Simulation summary

At the r2SCAN + Boltzmann transport with electron-phonon scattering level, MoSi2-type ZnTi<sub>2</sub> (remark: this method missed its lab check) shows an a-axis phonon-limited resistivity at 295 K of 44.6 μΩ·cm, a phonon-limited electrical resistivity along c at 295 K of 61.4 μΩ·cm, a phonon-limited electrical resistivity at 295 K from the direction-averaged conductivity of 49.1 μΩ·cm and an electron mean free path at 295 K, ρλ/ρ<sub>ph</sub> of 2.25 nm.
At the PBEsol on HSE06 geometries level, a pair made of the H interstitial and substitutional Au in Si (charge 0, spin 1, about Cs symmetry, nucleus: Si with 4 Si at 2.36 to 2.37 Å, 6.01 Å from the atom with the most spin, mean of 2 alike) (remark: the ground state is unsure; the isotropic part lacks core polarization) shows a ²⁹Si a<sub>iso</sub> of -9.88 MHz and an anisotropic ²⁹Si hyperfine constant b (A∥ = a + 2b) of -2.12 MHz.